Calculated properties

## monoclinic Pt2Ge5 (C2/c, No. 15)
DFT (r2SCAN) results
occupation n_5d per Pt atom: 8.8
normalized first moment of the occupied Pt 5d projected density of states about EF: -4.40 eV
occupation n_4s per Ge atom: 1.5
normalized first moment of the occupied Ge 4s projected density of states about EF: -8.44 eV
occupation n_4p per Ge atom: 2.5
normalized first moment of the occupied Ge 4p projected density of states about EF: -4.14 eV

## Ti2Ge (P4/nmm)
DFT (r2SCAN) results
remark: metallic, and in good metals electrons carry most of the heat
electronic thermal conductivity κe at 300 K estimated using the Wiedemann-Franz law: 18 W/mK
Pugh's ductility index (B/G): 2.23
longitudinal speed of sound: 6.04 km/s
transverse elastic wave velocity vt: 3.20 km/s
mean sound velocity vm: 3.58 km/s
T_Debye: 420 K
minimum lattice contribution to the thermal conductivity: 1.1 W/mK

## Na2LiNp3Se6 (C2/m)
r2SCAN+rVV10 results
mean atomic volume: 26 A^3/atom

## Tl5Br4Cl (Immm)
hybrid DFT (HSE06) results
calculated bandgap: 2.8 eV